DFT results

LAK on r2SCAN geometries run on amorphous In-Ga-Zn-O (In:Ga:Zn = 1:2:1), metal with a share of the trapped electrons at an O vacancy holding one H (charge -1; with two electrons trapped on metals) (remark: such values missed their lab check, which had only other elements; a learned potential made the glass; some sites may ionize in a larger cell; some sites aren't minima in HSE06; some sites include a lasting rearrangement of the glass; most sites are probably less stable than at charge +1) finished: ¹¹⁵In NMR quadrupolar coupling magnitude abs(C_Q), averaged over 22 In sites = 320 MHz, min. absolute ¹¹⁵In QCC (C_Q, 22 In sites) = 105 MHz, largest absolute ¹¹⁵In quadrupole coupling constant C_Q among 22 sites where the atom is In = 495 MHz, ¹¹⁵In NQCC (C_Q) magnitude scatter (1σ, N = 22 In sites) = 86 MHz, average absolute ¹¹⁵In quadrupole coupling constant C_Q for the 3 sites where In is bonded to 3 O = 292 MHz, average absolute ¹¹⁵In quadrupole coupling constant C_Q for the 13 sites where In is bonded to 4 O = 351 MHz